| Compound | Space group | Method | Remark | ΔH_mix relative to Si3N4 (P63/m) and Ge3N4 (P63/m) [meV atom⁻¹] |
|---|---|---|---|---|
| monoclinic SiGe5N8 | Pm | MACE-MPA-0 (machine-learned potential) | - | 7.278 |
| monoclinic Si2GeN4 | P21/m | LDA | doubtful: it includes the strain energy of another functional's geometry | 8.518 |